Calculated properties

| Compound | Theory | Remark | Result |
|---|---|---|---|
| rhombohedral GeSb2Te4 (0001) on a cubic MnS (100) substrate | r2SCAN+rVV10 with HSE06 band edges | - | valence band offset E_v(GeSb2Te4) − E_v(MnS) 0.589 eV; conduction band offset E_c(GeSb2Te4) − E_c(MnS) -2.00 eV |
| pyrite-type RuTe2 (100) on a cubic PbSe (100) substrate | r2SCAN+rVV10 with HSE06 band edges | - | valence band offset E_v(RuTe2) − E_v(PbSe) -1.07 eV; conduction band offset E_c(RuTe2) − E_c(PbSe) -0.677 eV |
| hexagonal Si3N4 (0001) on a cubic Ar (111) substrate | r2SCAN+rVV10 with HSE06 band edges | - | valence band offset E_v(Si3N4) − E_v(Ar) 4.41 eV; conduction band offset E_c(Si3N4) − E_c(Ar) -0.209 eV |
| orthorhombic BaCO3 (101) on a cubic SrTiO3 (100) substrate | r2SCAN+rVV10 with HSE06 band edges | - | valence band offset E_v(BaCO3) − E_v(SrTiO3) -0.511 eV; conduction band offset E_c(BaCO3) − E_c(SrTiO3) 2.42 eV |
| pyrite-type RuTe2 (110) on a monoclinic HfSe3 (001) substrate | r2SCAN+rVV10 with HSE06 band edges | - | valence band offset E_v(RuTe2) − E_v(HfSe3) -0.545 eV; conduction band offset E_c(RuTe2) − E_c(HfSe3) -0.671 eV |
| Fm-3m SrS(100) on I-42d ZnSnSb2(100), fit 3 | r2SCAN+rVV10 with HSE06 band edges | - | valence band offset E_v(SrS) − E_v(ZnSnSb2) -0.882 eV; conduction band offset E_c(SrS) − E_c(ZnSnSb2) 2.17 eV |
| cubic CeO2 (111) on an orthorhombic Y3TaO7 (110) substrate | r2SCAN+rVV10 with HSE06 band edges | - | valence band offset E_v(CeO2) − E_v(Y3TaO7) 0.0895 eV; conduction band offset E_c(CeO2) − E_c(Y3TaO7) -1.50 eV |
| cubic AlAs (110) on a cubic Cu3TaSe4 (110) substrate | r2SCAN+rVV10 with HSE06 band edges | - | valence band offset E_v(AlAs) − E_v(Cu3TaSe4) 0.0418 eV; conduction band offset E_c(AlAs) − E_c(Cu3TaSe4) -0.373 eV |
| tetragonal Zr3GeO8 (103) on a TiSi2-type RuAl2 (111) substrate | r2SCAN+rVV10 with HSE06 band edges | - | valence band offset E_v(Zr3GeO8) − E_v(RuAl2) -4.69 eV; conduction band offset E_c(Zr3GeO8) − E_c(RuAl2) 0.433 eV |
| Fm-3m CaO(100) on P-43m Cu3NbSe4(100) | r2SCAN+rVV10 with HSE06 band edges | - | valence band offset E_v(CaO) − E_v(Cu3NbSe4) -0.994 eV; conduction band offset E_c(CaO) − E_c(Cu3NbSe4) 2.17 eV |
| scheelite-type ZrGeO4 (001) on a cubic SrSe (100) substrate | r2SCAN+rVV10 with HSE06 band edges | - | valence band offset E_v(ZrGeO4) − E_v(SrSe) -3.14 eV; conduction band offset E_c(ZrGeO4) − E_c(SrSe) -0.253 eV |
| P63mc CdSe(10-10) on I-42m Ag2BaGeS4(001) | r2SCAN+rVV10 with HSE06 band edges | - | valence band offset E_v(CdSe) − E_v(Ag2BaGeS4) -0.328 eV; conduction band offset E_c(CdSe) − E_c(Ag2BaGeS4) -0.497 eV |
| half-Heusler TmNiSb (100) on a cubic Ge (100) substrate | r2SCAN+rVV10 with HSE06 band edges | 4f levels left out | valence band offset E_v(TmNiSb) − E_v(Ge) -0.167 eV; conduction band offset E_c(TmNiSb) − E_c(Ge) -0.455 eV |
| cubic K2Se (111) on a cubic Si (100) substrate, lattice match 2 | r2SCAN+rVV10 with HSE06 band edges | - | valence band offset E_v(K2Se) − E_v(Si) -1.62 eV; conduction band offset E_c(K2Se) − E_c(Si) 0.222 eV |
| cubic Cu3NbSe4 (100) on a cubic Si (100) substrate | r2SCAN+rVV10 with HSE06 band edges | - | valence band offset E_v(Cu3NbSe4) − E_v(Si) -0.693 eV; conduction band offset E_c(Cu3NbSe4) − E_c(Si) 0.340 eV |
| cubic Na2Se (110) on a hexagonal CdS (11-20) substrate, lattice match 3 | r2SCAN+rVV10 with HSE06 band edges | - | valence band offset E_v(Na2Se) − E_v(CdS) 0.406 eV; conduction band offset E_c(Na2Se) − E_c(CdS) 1.16 eV |